DFT results

Q: What does r2SCAN meta-GGA give for CsCl-type LaIn [Pm-3m]?
A: The absorption cross section per unit volume of a small sphere in water from 400 to 700 nm is 19 μm²/μm³ and the absorption cross section per unit volume of a small sphere in water from 700 to 1350 nm is 3.9 μm²/μm³.

Task: estimate the r2SCAN meta-GGA result for Ni$_{8}$Ge$_{2}$Sb [C2/m].
Answer: absorption cross section per unit volume of a small sphere in water from 400 to 700 nm 21 μm²/μm³ and absorption cross section per unit volume of a small sphere in water from 700 to 1350 nm 5.7 μm²/μm³

Q: What does r2SCAN meta-GGA give for IrCuGaAl [Cmme]?
A: The absorption cross section per unit volume of a small sphere in water from 400 to 700 nm is 8.7 μm²/μm³ and the absorption cross section per unit volume of a small sphere in water from 700 to 1350 nm is 1.6 μm²/μm³.

Task: estimate the r2SCAN meta-GGA result for V3Cr2Rh [P4/mmm].
Answer: absorption cross section per unit volume of a small sphere in water from 400 to 700 nm 8.0 μm²/μm³ and absorption cross section per unit volume of a small sphere in water from 700 to 1350 nm 3.8 μm²/μm³

Task: estimate the r2SCAN meta-GGA result for LuFe6Ge6 [P6/mmm].
Answer: absorption cross section per unit volume of a small sphere in water from 400 to 700 nm 12 μm²/μm³ and absorption cross section per unit volume of a small sphere in water from 700 to 1350 nm 4.5 μm²/μm³

Q: What does r2SCAN meta-GGA give for Zr2P [Pnma]?
A: The absorption cross section per unit volume of a small sphere in water from 400 to 700 nm is 15 μm²/μm³ and the absorption cross section per unit volume of a small sphere in water from 700 to 1350 nm is 4.7 μm²/μm³.

Task: estimate the r2SCAN meta-GGA result for Ca$_{3}$Ag$_{2}$Al$_{9}$ [Immm].
Answer: absorption cross section per unit volume of a small sphere in water from 400 to 700 nm 11 μm²/μm³ and absorption cross section per unit volume of a small sphere in water from 700 to 1350 nm 3.5 μm²/μm³

Task: estimate the r2SCAN meta-GGA result for Pt4AgZn5 [P4/mmm].
Answer: absorption cross section per unit volume of a small sphere in water from 400 to 700 nm 22 μm²/μm³ and absorption cross section per unit volume of a small sphere in water from 700 to 1350 nm 4.9 μm²/μm³

Q: What does r2SCAN meta-GGA give for PtZnGe [F-43m]?
A: The absorption cross section per unit volume of a small sphere in water from 400 to 700 nm is 32 μm²/μm³ and the absorption cross section per unit volume of a small sphere in water from 700 to 1350 nm is 2.0 μm²/μm³.

Task: estimate the r2SCAN meta-GGA result for NbRu$_{6}$Al$_{5}$ [Immm].
Answer: absorption cross section per unit volume of a small sphere in water from 400 to 700 nm 11 μm²/μm³ and absorption cross section per unit volume of a small sphere in water from 700 to 1350 nm 8.8 μm²/μm³

Task: estimate the r2SCAN meta-GGA result for CaLaNi8C2 [P6/mmm].
Answer: absorption cross section per unit volume of a small sphere in water from 400 to 700 nm 16 μm²/μm³ and absorption cross section per unit volume of a small sphere in water from 700 to 1350 nm 4.9 μm²/μm³

Task: estimate the r2SCAN meta-GGA result for Sr3Pd20Ge6 [Fm-3m].
Answer: absorption cross section per unit volume of a small sphere in water from 400 to 700 nm 21 μm²/μm³ and absorption cross section per unit volume of a small sphere in water from 700 to 1350 nm 5.4 μm²/μm³

Q: What does r2SCAN meta-GGA give for Ti4Ir7Si6 [Im-3m]?
A: The absorption cross section per unit volume of a small sphere in water from 400 to 700 nm is 8.4 μm²/μm³ and the absorption cross section per unit volume of a small sphere in water from 700 to 1350 nm is 2.3 μm²/μm³.

Task: estimate the r2SCAN meta-GGA result for Sr$_{3}$Au$_{4}$Al$_{7}$ [C2/m].
Answer: absorption cross section per unit volume of a small sphere in water from 400 to 700 nm 18 μm²/μm³ and absorption cross section per unit volume of a small sphere in water from 700 to 1350 nm 4.1 μm²/μm³

Q: What does r2SCAN meta-GGA give for La$_{2}$Ni$_{4}$GaSb$_{3}$ [P-4m2]?
A: The absorption cross section per unit volume of a small sphere in water from 400 to 700 nm is 17 μm²/μm³ and the absorption cross section per unit volume of a small sphere in water from 700 to 1350 nm is 8.8 μm²/μm³.

Q: What does r2SCAN+rVV10 give for In$_{5}$Sn$_{2}$Bi$_{4}$ [P2/m]?
A: The absorption cross section per unit volume of a small sphere in water from 400 to 700 nm is 9.6 μm²/μm³ and the absorption cross section per unit volume of a small sphere in water from 700 to 1350 nm is 2.4 μm²/μm³.

Task: estimate the r2SCAN meta-GGA result for Ti$_{2}$VC$_{3}$ [Immm].
Answer: absorption cross section per unit volume of a small sphere in water from 400 to 700 nm 9.5 μm²/μm³ and absorption cross section per unit volume of a small sphere in water from 700 to 1350 nm 6.7 μm²/μm³

Task: estimate the r2SCAN meta-GGA result for Hf$_{2}$TiIr$_{2}$In$_{3}$ [Amm2].
Answer: absorption cross section per unit volume of a small sphere in water from 400 to 700 nm 12 μm²/μm³ and absorption cross section per unit volume of a small sphere in water from 700 to 1350 nm 3.5 μm²/μm³

Task: estimate the r2SCAN meta-GGA result for CaLa$_{2}$Ag$_{6}$ [P6/mmm].
Answer: absorption cross section per unit volume of a small sphere in water from 400 to 700 nm 36 μm²/μm³ and absorption cross section per unit volume of a small sphere in water from 700 to 1350 nm 4.6 μm²/μm³

Q: What does r2SCAN meta-GGA give for PtRhTe$_{2}$ [Amm2]?
A: The absorption cross section per unit volume of a small sphere in water from 400 to 700 nm is 18 μm²/μm³ and the absorption cross section per unit volume of a small sphere in water from 700 to 1350 nm is 6.0 μm²/μm³.

Task: estimate the r2SCAN meta-GGA result for Sc$_{5}$PS$_{4}$ [Immm].
Answer: absorption cross section per unit volume of a small sphere in water from 400 to 700 nm 34 μm²/μm³ and absorption cross section per unit volume of a small sphere in water from 700 to 1350 nm 11 μm²/μm³

Q: What does r2SCAN meta-GGA give for Co2TmSi2 [No. 139]?
A: The absorption cross section per unit volume of a small sphere in water from 400 to 700 nm is 18 μm²/μm³ and the absorption cross section per unit volume of a small sphere in water from 700 to 1350 nm is 6.5 μm²/μm³.

Task: estimate the r2SCAN meta-GGA result for Mg$_{3}$Ni$_{2}$PdIn$_{3}$ [P-62m].
Answer: absorption cross section per unit volume of a small sphere in water from 400 to 700 nm 13 μm²/μm³ and absorption cross section per unit volume of a small sphere in water from 700 to 1350 nm 5.1 μm²/μm³

Q: What does r2SCAN meta-GGA give for IrPd2Ga8 [C2/m]?
A: The absorption cross section per unit volume of a small sphere in water from 400 to 700 nm is 14 μm²/μm³ and the absorption cross section per unit volume of a small sphere in water from 700 to 1350 nm is 3.9 μm²/μm³.